Computed values

| Formula | Symmetry | Theory | Remark | Magnetic moment [μB per atom] | experiment |
|---|---|---|---|---|---|
| Ti2Nb3Te4 | C2/m | r²SCAN | - | 0.00 | - |
| LaFeO3 (lanthanum ferrite) | Cmcm | r²SCAN | - | 0.33 | LaFeO3 (orthorhombic perovskite, Pnma): saturation moment per atom 0.0088 μB (single crystal, in a saturating field, weak ferromagnetic moment of canted antiferromagnet, bulk) |
| Fe3Ni | P63/mmc | r²SCAN | - | 2.35 | - |
| AgGa4P3Se2 | P-4m2 | r2SCAN+rVV10 | - | 0.00 | - |
| HfNb2O7 | Cm | r2SCAN+rVV10 | - | 0.00 | - |
| Sr3CrF8 | Immm | r2SCAN+U | - | 0.00 | - |
| IrO2(NO2)(NO3) | P312 | r2SCAN+rVV10 | the magnetic order is undecided | 0.05 | - |
| Ni2N (dinickel nitride) | P4/mmm | r²SCAN | - | 0.00 | - |
| CaBi2SiO6 | P42/mcm | r²SCAN | - | 0.00 | - |
| Ti2Mo3Al5 | Cmmm | r²SCAN | - | 0.00 | - |
| Co4Pd | C2/c | r2SCAN+rVV10 | - | 1.55 | - |
| Ba2SnTe3 | P-3m1 | r²SCAN | - | 0.00 | - |
| Si2O3NH | I212121 | r2SCAN+rVV10 | - | 0.00 | - |
| Hf4PtSi5 | P42/nmc | r²SCAN | - | 0.00 | - |
| Fe2SeS2 | P21/c | r2SCAN+rVV10 | - | 0.00 | - |
| D019 trititanium aluminide | - | r²SCAN | - | 0.00 | - |
| Mo3S7 | P1 | r2SCAN+rVV10 | - | 0.00 | - |
| MgMn2NiAs2 | P-4m2 | r²SCAN | - | 0.00 | - |
| Pt3Sb | Pm-3m | r²SCAN | - | 0.00 | - |
| ZnScN | Amm2 | r²SCAN | - | 0.00 | - |
| MgB2C2 | Pnnm | r²SCAN | - | 0.00 | - |
| ZrV2S5 | P-1 | r2SCAN+rVV10 | the magnetic order is undecided | 0.50 | - |
| Pu5AgHg2 | I4/mmm | r²SCAN | - | 3.83 | - |
| Mn5C2 | C2/c | r²SCAN | - | 0.18 | - |